We ran r²SCAN+rVV10 on the (201) surface of Pb5O4I2 (C2/m) and found that its surface energy is 0.30 J/m².